DFT-r2SCAN predicts that the (130) Ho2HgPb3 surface (Cmmm) has a surface energy γ of 0.72 J m⁻².

DFT-r2SCAN gives the (102) surface of Zn2OSe (I-42d) an ionization energy of 5.88 eV.

r2SCAN+rVV10 predicts that the (10-11) Rb2Tl4O7 surface (P-31m) has a surface energy γ of 0.75 J m⁻².

DFT-r2SCAN gives L12 LaPd3 (Pm-3m) a ρ(300 K) for 8 nm × 8 nm wire (r2SCAN, SOC-corrected where applicable) of 18.0 μΩ·cm, an electron Drude lifetime τ_D at room temperature from r2SCAN, with spin–orbit correction if any of 29.2 fs, an electrical resistivity due to phonon scattering at 77 K in the Ziman approximation, using r2SCAN with any correction for spin-orbit interaction of 1.56 μΩ·cm, a plasma frequency (r2SCAN, with any SOC correction) of 4.61 eV, a phonon-limited TCR at room temperature (r2SCAN, including any SOC correction) of 0.346 % per K and a ratio of the resistivity along the least conductive direction to that along the most conductive of 1.00.

DFT-r2SCAN gives the (110) ordered Sn0.25Si0.75 surface (P-4m2) a surface energy γ of 1.09 J m⁻².

Boltzmann equation in the hybrid HSE06 gives Na2ZnSiTe4 (I-42m) (temperature: 300) a mode-averaged relative phonon linewidth ⟨Γ/ω⟩ (HSE06 + BTE, 300 K) of 16.23 %.

HSE06+D3 gives GaAl2P3 (Cc) an average volume per atom of 19.8 A^3/atom.

DFT-r2SCAN predicts that Zr3Tc2Zn (P4/mmm) has a ρ_ph(300 K) along the best-conducting direction (r2SCAN) of 19.02 μΩ·cm.